DFT results

NiSi₂ thermal ALD (surface: Si-terminated NiSi₂(111), pulse 1: Ni(iPr-dad)2, pulse 2: SiH₃N(CH₃)₂) (doses: 10 Pa for 2 s then 100 Pa for 10 s, with 5 s purges, iPr-dad: 1,4-diisopropyl-1,4-diazabutadiene) was studied in a mean-field microkinetic model on optB88-vdW//rev-vdW-DF2 (worse than guessing on published processes) (remark: this model missed its lab check; growth from the precursor alone may be false; the model has no sink for the precursor's carbon, so any that stays limits growth; unlimited, CVD-like growth from an endless supply of gas, with solid C favoured), where its net Ni loading per cycle at T = 400 °C equals 1.4 atoms/nm² and its net Si loading per cycle at T = 400 °C equals 2.8 atoms/nm².
Within a mean-field microkinetic model on r2SCAN+rVV10//rev-vdW-DF2 (worse than guessing on published processes), the Ni/Si-terminated (111) face of NiSi exposed in turn to Ni(acac)2, Si₂Cl₆ and H₂ during thermal ALD of NiSi (doses: 10 Pa for 2 s then 100 Pa for 10 s then 100 Pa for 10 s, with 5 s purges, acac: acetylacetonate) (remark: this model missed its lab check; growth from the precursor alone may be false; the model has no sink for the precursor's carbon, so any that stays limits growth; saturation is unsure, as dense layers rebuild the surface; no growth of NiSi, with solid SiO2 favoured; that may be false, as this functional puts deposition too far uphill) is found to have a net Ni loading per cycle at T = 100 °C of 0.00 atoms/nm², a net Si loading per cycle at T = 100 °C of 0.00 atoms/nm², a net Ni loading per cycle at T = 200 °C of 0.00 atoms/nm² and a net Si loading per cycle at T = 200 °C of 0.00 atoms/nm².